formula; symmetry; case; theory; remark; result
a-InGaZnO₄ (low density, 5.24 g/cc); -; "O atom (bonded to 3 In and 1 Zn; 3.58 Å from the defect) at interstitial H (charge -1; as H on metal; nearest metals In at 1.8 Å, In at 2.9 Å, Zn at 3.3 Å, In at 3.4 Å and Zn at 3.5 Å)"; r2SCAN; "not checked against measurements; a learned potential made the glass; usually not the lowest form at this charge; without the cell's charged background, about 0.2 eV higher per unit of positive charge; with the core hole its sign may differ"; "initial-state O 1s binding energy relative to the average for oxygen in the defect-free film -0.18 eV; initial-state contribution to the O 1s binding energy shift, referenced to the same atom with no defect present -0.18 eV"
alpha-quartz SiO₂; -; pair made of a nitrogen-for-oxygen substitution and fluorine in an interstitial position, charge -1, spin 1/2, about C1 symmetry, nucleus: Si with 3 O at 1.62 to 1.63 Å and 1 N at 1.69 Å, 1.69 Å from the atom with the most spin; HSE06; the isotropic part lacks core polarization; "²⁹Si HFC Axx (principal value of smallest magnitude) 25.4 MHz; ²⁹Si A-tensor principal component of second-largest magnitude 33.5 MHz; largest-magnitude principal value of the ²⁹Si hyperfine tensor 35.3 MHz"
monoclinic HfO2; P21/c; Sr on Hf's site next to interstitial H, net spin 1 μB at charge 0 and 0 μB at charge -1; HSE06; "one charge is never the lowest (negative U); the host also self-traps holes; from an extrapolated curve; such barriers missed their lab check, and real ones can be far lower"; "classical hole-capture energy barrier from the crossing of the configuration-coordinate curves, initial charge -1 0.02 eV; Marcus activation energy for hole capture by the defect in charge state -1 0.04 eV"
Ru(Me-amd)2(CO)2 adsorbed on Ru(0001) precovered with 10.1 H per nm²; -; 1.59 nm² cell, Me-amd: N,N'-dimethylacetamidinate; r2SCAN+rVV10//rev-vdW-DF2; "the same calculation in rev-vdW-DF2 missed its lab check on clean surfaces; the search may have missed a lower arrangement of the layer"; "adsorbate binding energy (negative = attractive) -3.60 eV; change in adsorption energy relative to the clean surface (positive = weaker binding) 0.70 eV"